Computed values

BEEF-vdW run on triclinic CuWO4 (space group P-1), Ir substituting for W, 1 in 4 (remark: not the ground state; doubtful: it includes the strain energy of another functional's geometry) finished: energy of substitution = 6.63 eV
PET-OMat-S (machine-learned potential) run on Ba3 Si6 Sr1 (space group No. 38) (remark: doubtful: the cell and its end members may not have kept one structure) finished: Sr2Si3–Ba2Si3 mixing energy (Cmcm endmembers as reference) = 0.147 meV atom⁻¹
HSE06 run on SrSnF6 (space group Fm-3m), (001) surface, 8.7 Å film finished: theoretical minimum direct band gap = 7.702 eV
r2SCAN run on double perovskite strontium copper tungstate, (100) surface plane, 10.7 Å slab finished: EA = 5.12 eV
r2SCAN run on Ir1 Si2 Y2 (space group No. 12), Zn replacing Si (ZnSi) (next to 1 Ir, 1 Si and 7 Y), site fraction 1/12 finished: energy of substitution = 1.04 eV
r2SCAN run on Fe1 Mo1 Ti6 (space group No. 139), Nb replacing Mo (NbMo), site fraction 1/4 finished: energy of substitution = 0.82 eV
r2SCAN run on UBi2 (space group P4/nmm) (remark: not the ground state) finished: density of states within about 0.2 eV of the Fermi energy = 1.475 states/eV per atom, near-EF spin polarization = 61.45 %, maximum local spin moment = 2.439 Bohr magnetons [experiment: ordered moment = 2.1 μB (for U, 80 K)]
r²SCAN+D3(BJ) run on Hf3 Se8 Te2 Ti2, Cl replacing Se (ClSe) (site 1 of 8) in a sheet, site fraction 1/16 finished: workfunction = 5.10 eV